DFT results

Crystal  Symmetry  Case  Method  Remark  Result
Ti2CrMo3  R-3m  -  OFR2  -  density of states N(E) averaged over approximately EF ± 0.4 eV 0.678 states/eV per atom; ΔE_mix vs. Fd-3m TiCr2 and Fd-3m TiMo2 19.65 meV per atom
Ga6N2P3As  P3m1  +2% biaxial strain in the (0001) plane  r2SCAN-L  -  density of states N(E) averaged over approximately EF ± 0.4 eV 0.054 states/eV per atom; strain energy per atom 11.24 meV per atom; direction-averaged in-plane stress σip (positive for tension) 3.719 GPa
Ti3Sn  Pm-3m  -  DFT-LDA  -  density of states N(E) averaged over approximately EF ± 0.4 eV 1.455 states/eV per atom
Nb4V3WAl4  P2/m  -  DFT (PBEsol)  -  density of states N(E) averaged over approximately EF ± 0.4 eV 0.827 states/eV per atom; modulus of rigidity (Hill average) 86.35 GPa; E_VRH 223.1 GPa; max. Γ phonon freq. (computed cell) 513.2 cm⁻¹; ΔE_mix vs. Imma NbVAl and Imma NbWAl -6.483 meV per atom; VRH Poisson's ratio 0.292
NaAg2PoF  P4/mmm  -  PBEsol+SOC  -  density of states N(E) averaged over approximately EF ± 0.4 eV 0.153 states/eV per atom
LaBi2As  C2/m  -  SOGGA11  -  density of states N(E) averaged over approximately EF ± 0.4 eV 0.560 states/eV per atom
BaY3Al8  P3m1  -  DFT (PBEsol)  -  density of states N(E) averaged over approximately EF ± 0.4 eV 0.543 states/eV per atom
TiAg3  I4/mmm  -  r2SCAN meta-GGA  -  density of states N(E) averaged over approximately EF ± 0.4 eV 0.693 states/eV per atom; spin polarization near EF 29.98 %; max. Γ phonon freq. (computed cell) 209.0 cm⁻¹; highest spin magnetic moment among all atomic sites 0.871 Bohr magnetons
Sc2CuRh3Si4  C222  -  DFT-LDA  -  density of states N(E) averaged over approximately EF ± 0.4 eV 0.454 states/eV per atom
Ca2Rh2Ag  C2/m  -  r2SCAN meta-GGA  -  density of states N(E) averaged over approximately EF ± 0.4 eV 0.660 states/eV per atom
La6Al3GaGe2  C2  -  r2SCAN meta-GGA  -  density of states N(E) averaged over approximately EF ± 0.4 eV 0.830 states/eV per atom; max. Γ phonon freq. (computed cell) 269.7 cm⁻¹; ΔE_mix vs. Amm2 La2AlGa and Amm2 La2AlGe -2.708 meV per atom
Hf2Ta3VC4  C2  -  DFT (PBEsol)  doubtful: it relaxed to a cell whose proportions differ from the given one's by over 8%  density of states N(E) averaged over approximately EF ± 0.4 eV 0.339 states/eV per atom; modulus of rigidity (Hill average) 143.0 GPa; E_VRH 353.3 GPa; max. Γ phonon freq. (computed cell) 775.6 cm⁻¹; ΔE_mix vs. Immm HfV2C2 and Immm HfTa2C2 18.95 meV per atom; VRH Poisson's ratio 0.235
Hf4PbGeAs6  I-42m  -  rMS-RPBEl  -  density of states N(E) averaged over approximately EF ± 0.4 eV 0.391 states/eV per atom
famatinite-type Cu3AsSe4  -  -  DFT-LDA  -  density of states N(E) averaged over approximately EF ± 0.4 eV 0.425 states/eV per atom
Mn2ReFeB4  Pm  -  DFT (PBEsol)  -  density of states N(E) averaged over approximately EF ± 0.4 eV 0.604 states/eV per atom; spin polarization near EF -12.31 %; modulus of rigidity (Hill average) 164.7 GPa; E_VRH 417.7 GPa; max. Γ phonon freq. (computed cell) 767.4 cm⁻¹; highest spin magnetic moment among all atomic sites 1.863 Bohr magnetons
Au3Sn6BiSb2  C2/m  -1.5% uniaxial strain along [001]  MVS  -  density of states N(E) averaged over approximately EF ± 0.4 eV 0.406 states/eV per atom
ZnCuIr4Sn4  C2/m  -  optPBE-vdW  -  density of states N(E) averaged over approximately EF ± 0.4 eV 0.499 states/eV per atom; ΔE_mix vs. P-3m1 ZnIr2Sn2 and P-3m1 CuIr2Sn2 -0.375 meV per atom
Ni4AlGe3  Im-3m  -  r2SCAN meta-GGA  -  density of states N(E) averaged over approximately EF ± 0.4 eV 0.377 states/eV per atom; max. Γ phonon freq. (computed cell) 290.4 cm⁻¹; ΔE_mix vs. Pm-3m NiAl and Pm-3m NiGe 0.414 meV per atom
ordered Ga2.5Al0.5NSb2  P3m1  -  r2SCAN meta-GGA  -  density of states N(E) averaged over approximately EF ± 0.4 eV 0.132 states/eV per atom
TiNb3Si8  Cm  -  vdW-DF  -  density of states N(E) averaged over approximately EF ± 0.4 eV 0.428 states/eV per atom
Pt5Ge  P-1  -  HSE12s  -  density of states N(E) averaged over approximately EF ± 0.4 eV 0.562 states/eV per atom
STe2  Fmmm  -  HSE06+D3(BJ)  doubtful  density of states N(E) averaged over approximately EF ± 0.4 eV 0.376 states/eV per atom
WAl5  P6322  -  AM05  -  density of states N(E) averaged over approximately EF ± 0.4 eV 0.185 states/eV per atom
Pt3Te2Se4  Cm  -  BEEF-vdW  -  density of states N(E) averaged over approximately EF ± 0.4 eV 0.331 states/eV per atom